Simulation summary

cubic Fr2LuAgBr6 (space group Fm-3m, no. 225), +1.5% strain applied along the [110] axis; HSE06; theoretical minimum direct band gap 4.583 eV
WVTiC3 (space group P-6); r2SCAN; E_f -0.2 eV per atom
tetragonal VCuAu2 (space group I-4m2, no. 119); HSE06 (remark: not the ground state; doubtful: the cell isn't fully relaxed); E_f -0.1 eV per atom
Ti2AlCu (space group P4/mmm); r2SCAN; ρ 5.172 g cm⁻³; ⟨dNN⟩ 2.722 Å; lattice parameter along the a axis 3.850 Å; length of lattice vector c 4.035 Å; average Cu-site bond length (12 nearest neighbors) 2.766 Å